Calculated properties

Calculations on Cl substituting for Ni at the Σ7 (321)[-111] symmetric tilt grain boundary in CsCl-type NiAl (1.09 solute atoms per nm²) with r2SCAN meta-GGA (remark: not checked against measurements) yield a segregation energy from the same sort of site in bulk NiAl (negative if bound) at the most stable site of -1.59 eV.
With LC-ωPBE-D3(BJ)/SMD//B3LYP-D4, we obtain for the aqueous oxidation of the Ge-Ge bond of GeHF2-GeH3 (a cluster model of germanium) by peracetic acid (3 further explicit waters, etchant at 1 mol/L, multistep oxidation) (remark: this method missed its lab check) a reactant-complex free energy at 25 °C, referenced to the free reactants of 20.9 kJ/mol, a ΔG(INT) vs. separated reactants (adduct, 25 °C) of 48.2 kJ/mol, a Gibbs energy of the second transition state relative to the separated reactants (2 Ge-O bonds form, Ge-Ge breaks and O-O breaks, 25 °C) of 137.4 kJ/mol and a Gibbs energy ΔG of the post-reactive complex relative to the reactants at infinite separation (25 °C) of -360.3 kJ/mol.
With PBEsol on r²SCAN+rVV10 geometries, we obtain for a free-standing (011) film of 8 cation layers cut from polar orthorhombic (Pca21) Hf0.5Zr0.5O2 (polar axis c, Hf and Zr in alternate planes, with 3 NH3 taken up on each face per 37 Å² cell) (remark: not checked against measurements; some molecules are loosely bound and turn easily; sensitive to the arrangement of H) a vacuum level of the positively polarized surface relative to the negatively polarized surface of -0.77 eV.
Calculations on one Mo atom on free-standing graphene with a trivacancy with rev-vdW-DF2 on r²SCAN+rVV10 geometries (remark: the same calculation in r2SCAN+rVV10 missed its lab check) yield a depth of the deepest binding site below the free-atom energy (positive if bound) of 8.18 eV and an energy of the most strongly bound site measured from the adatom state on the pristine sheet of -7.83 eV.
With scalar-relativistic r²SCAN, we obtain for an isolated pair of neutral Sc and Sn atoms (lowest electronic state found) an energy separation of the two lowest-lying electronic configurations found at an internuclear distance of 0.25 Å of 0.53 eV, an energy separation of the two lowest-lying electronic configurations found at an internuclear distance of 0.3 Å of 0.54 eV, an energy separation of the two lowest-lying electronic configurations found at an internuclear distance of 0.4 Å of 0.52 eV, an energy separation of the two lowest-lying electronic configurations found at an internuclear distance of 0.45 Å of 0.09 eV, an energy separation of the two lowest-lying electronic configurations found at an internuclear distance of 0.5 Å of 0.09 eV and an energy separation of the two lowest-lying electronic configurations found at an internuclear distance of 0.6 Å of 0.21 eV.
Calculations on aqueous-phase scission of the zirconium–oxygen bond in Zr(OH)₃-OZr(OH)₃ (a molecular model for ZrO₂) by the OH⁻ ion (hydrolytic pathway, 1 M etchant, 3 added explicit waters) with LC-ωPBE-D3(BJ)/SMD//B3LYP-D4 (remark: this method missed its lab check; includes the metal's uptake of water; the metal may hold too few waters; forms with a further bridge, which can be much lower, were left out) yield a reactant-complex free energy at 25 °C, referenced to the free reactants of -86.8 kJ/mol, a free energy change from the separate reactants to the Zr-O bond-breaking transition state at 25 °C of -37.1 kJ/mol and a Gibbs energy ΔG of the post-reactive complex relative to the reactants at infinite separation (25 °C) of -66.7 kJ/mol.
With transition-state theory on optB88-vdW//r²SCAN+rVV10, we obtain for dichlorobis(cyclopentadienyl)hafnium adsorbed on dimerized Si(100)-(2×1) surface saturated with one H atom per dimer atom (1.18 nm² periodic slab, gas held at 10 Pa) (remark: not checked against measurements) a log10(θ) at adsorption-desorption equilibrium for the intact molecule, 250 °C, reactions ignored of -7.4.
Calculations on Ir(CH₂CHCH₂)(CH₂CCH₂)(a) → Ir(CH₂CHCH₂)(a) + CH₂CCH₂(a) on the iridium (111) surface with harmonic transition-state theory on r²SCAN+rVV10//rev-vdW-DF2 (remark: the same calculation in rev-vdW-DF2 missed its lab check on barriers) yield a log10 of the forward rate constant in s⁻¹ at 200 °C of 9.8, a log10 of the forward rate constant in s⁻¹ at 300 °C of 10.4, a log10 of the forward rate constant in s⁻¹ at 400 °C of 10.9 and a log10 of the reverse reaction rate per site in s⁻¹ at unit coverages and 300 °C of 9.7.
With harmonic transition-state theory on rev-vdW-DF2, we obtain for Si(CH₃)₂(a) → SiCH₃(a) + CH₃(a) on the copper (111) surface (remark: this method missed its lab check on barriers) a log10 of the forward rate constant in s⁻¹ at 200 °C of 1.4, a log10 of the forward rate constant in s⁻¹ at 300 °C of 3.3, a log10 of the forward rate constant in s⁻¹ at 400 °C of 4.7 and a log10 of the reverse reaction rate per site in s⁻¹ at unit coverages and 300 °C of 9.1.
With HSE06 on r²SCAN geometries, we obtain for diffusion of interstitial Ni in ZrB₂ (P6/mmm, hexagonal) (remark: not checked against measurements; a hybrid on so coarse a k-mesh is unreliable in a metal) a migration energy in the (001) plane of 1.64 eV.
With optB88-vdW//rev-vdW-DF2, we obtain for surface-bound CCCCC on PtSi (011) in the b < a < c axis setting, Si-terminated (remark: the same calculation in rev-vdW-DF2 missed its lab check) a formation energy (reference species: CH₄(g), H₂(g)) of 10.11 eV.
Calculations on the reaction Si-O + HCl → Si-Cl + H-O of one molecule with one Si-O bond in organosilicate glass (SiCOH) with one methyl group to three Si (modelled as Si30C10O55H30) (at one 1.62 Å bond picked for a low transition state, with the attacked Si bonded to 4 O, and the leaving O to 2 Si at an angle of 122° to the bond) with r²SCAN on r²SCAN+rVV10 geometries (remark: the same calculation in r2SCAN+rVV10 missed its lab check on reaction energies; the glass is a bond-switching model) yield a Δ_rE relative to the infinitely separated molecule and glass, negative if exoergic of 0.46 eV.
Calculations on the MnCl(CO)₂ + CO dissociation channel of the isolated MnCl(CO)₃ molecule with r²SCAN-D4//ωB97X-D3(BJ) (remark: not checked against measurements) yield a dissociation energy at 0 K of 1.68 eV.
Calculations on initially bare bixbyite In2O3(111), after adsorbing 5.1 HBr per nm² (1.78 nm² cell) with r²SCAN+rVV10 (remark: a rebuilt layer, which a real surface needn't reach) yield an avg. Bader partial charge, added H on 1 O of 0.61 e and an average H–O distance for added H with 1 bonded O neighbours of 0.982 Å.
With HSE06 ΔSCF on r²SCAN geometries, we obtain for an In atom (neighbours O at 2.16, 2.18, 2.19 and 2.25 Å; H at 1.78 Å; nearest metal Ga at 2.93 Å; 1.78 Å from the defect) at an O vacancy holding two H (charge 0; as two H on metals; the missing O was bonded to 2 In and 1 Zn; nearest metals In at 2.0 Å, Zn at 2.3 Å, In at 2.4 Å, Ga at 2.8 Å and Ga at 3.4 Å) in amorphous multicomponent oxide with In, Ga and Zn cations in a mole ratio of 3:2:1 (remark: not checked against measurements; a learned potential made the glass) a ΔE_B(In 3d) with respect to the pristine-film In average of 0.66 eV.
With HSE06 ΔSCF, we obtain for an Al atom (bonded to 4 O at 1.72 to 1.83 Å; 1.9 Å from the defect's centre; 1.8 Å into the amorphous Al2O3 from the interface) at an O vacancy (charge +2; 0.1 Å into the amorphous In3GaZn2O8 from the interface) in a stack of a-Al₂O₃/a-In₃GaZn₂O₈ stack (remark: atoms' shifts narrowly missed their lab check; one small model of the interface; includes a wider rearrangement of the stack; atoms move off their sites; the frozen core made Al's shifts 12% off in test molecules) a ΔE_B(Al 2p) referenced to the average line position inside the a-Al₂O₃ layer without the defect of 0.48 eV.
Calculations on CH₃CH₂C(O)CCCHCHC adsorbed on the Mo (321) facet with rev-vdW-DF2 yield a shortest adsorbate-to-substrate C–Mo bond distance of 2.08 Å, a shortest adsorbate-to-substrate O–Mo bond distance of 2.10 Å, a longest intra-adsorbate C-C bond length of 1.53 Å and a r(C–O) within the adsorbate of 1.38 Å.
Calculations on LaMgGa (P6̄2m, hexagonal) (DFT-r2SCAN optimised crystal structure) with HSE06 + Boltzmann transport with a constant mean free path (remark: the same calculation in r2SCAN missed its lab check; its Fermi surface is small, so slight doping could change this greatly; so anisotropic that a polycrystal's value can lie far from the mean) yield a n_H(295 K) from the magnitude of the mean Hall coefficient of 0.192 ×10²² cm⁻³ and a μ_H/λ at 295 K (mean free path λ in nm) of 1.75 cm²/(V s).
Calculations on the reaction GeHF₂-GeH₃ + HF₂⁻ (Ge-Ge cleavage, aqueous, Ge cluster model) (3 additional explicit water molecules, 1 M etchant, associative mechanism) with r²SCAN-D4/SMD//B3LYP-D4 (remark: this method missed its lab check; in ωB97M-V/SMD it lies below a neighboring minimum, so is no barrier from that side) yield a Gibbs free energy change from the free reactants to the second transition state (formation of the Ge–F bond and 2 hydrogen transfers) at 25 °C of 42.3 kJ/mol.
With PW6B95-D3(BJ)//ωB97X-D3(BJ), we obtain for the reactant complex of the gas-phase ligand exchange TaF5 + SiH2Cl2 → TaHF4 + SiHCl2F (singlet) (remark: not checked against measurements) an enthalpy relative to the separated reactants at 298 K of -30.5 kJ/mol.
Calculations on a Zr atom (bonded to 7 O at 2.00 to 2.33 Å; 3.0 Å from the defect's centre; 1.1 Å into the orthorhombic Hf0.5Zr0.5O2 from the interface) at interstitial H (charge +1; 1.4 Å into the amorphous SiO2 from the interface) in a stack of orthorhombic Hf₀.₅Zr₀.₅O₂(100)/amorphous SiO₂ stack with PBEsol ΔSCF on HSE06 geometries (remark: atoms' shifts narrowly missed their lab check; one small model of the interface; the alloy is an ordered stand-in) yield a core-level Zr 3d binding-energy shift (relative to the mean line inside the orthorhombic Hf0.5Zr0.5O2 without the defect) of 0.56 eV, an initial-state part of the Zr 3d shift (relative to the mean line inside the orthorhombic Hf0.5Zr0.5O2 without the defect) of 0.47 eV and a Zr 3d core-level shift due to final-state effects, taking as reference the mean line inside the defect-free orthorhombic Hf₀.₅Zr₀.₅O₂ film of 0.09 eV.
With harmonic transition-state theory on optB88-vdW//rev-vdW-DF2, we obtain for *SiBr₂Cl → *SiBrCl + *Br on t-WSi₂(112) (tetragonal phase, Si-terminated) (remark: the same calculation in rev-vdW-DF2 missed its lab check on barriers) a log10 of the forward rate constant in s⁻¹ at 200 °C of 10.0, a log10 of the forward rate constant in s⁻¹ at 300 °C of 10.4, a log10 of the forward rate constant in s⁻¹ at 400 °C of 10.7 and a log10 of the reverse reaction rate per site in s⁻¹ at unit coverages and 300 °C of 6.8.
Calculations on an O vacancy with added F near the interface of amorphous HfO2 on amorphous In2O3 (1.3 Å into the amorphous In2O3 from interface 1) with r2SCAN meta-GGA (remark: one site in one model; a nearby site is lower; a lower state of another sort isn't counted; a lower structure may be missing; not checked against measurements) yield an E_b(F) referenced to F interstitial 5.8 Å inside a-In₂O₃, bound > 0, E_F = E_V of a-In₂O₃ of 0.17 eV, an E_B, positive when bound, relative to interstitial F 5.8 Å deep in amorphous In₂O₃, E_F at the centre of the amorphous In₂O₃ gap of 1.11 eV and an E_b(F) referenced to F interstitial 5.8 Å inside a-In₂O₃, bound > 0, E_F = E_C of a-In₂O₃ of 1.11 eV.
With binary-encounter-Bethe (BEB) theory on Hartree-Fock orbitals with an ωB97M-V threshold, we obtain for gaseous ZnBr2 (name: zinc dibromide) (remark: not checked against measurements) a maximum total electron-impact ionization cross section of 10.5 Å² and an energy of the electron-impact ionisation cross-section maximum of 65 eV.